Computed values

* cubic Cu (Fm-3m, no. 225), cleavage through a sheet of Pd on Cu sites in the (100) plane, palladium sheet concentration 3.92/nm², equivalent to 1 in every 4 primitive planar cells, neutral supercell, split at an interlayer distance of 1.79 Å: r2SCAN unrelaxed E_sep (opening δ = 2.2 Å) 3.153 J/m^2, unrelaxed W_sep at large separation 3.475 J/m^2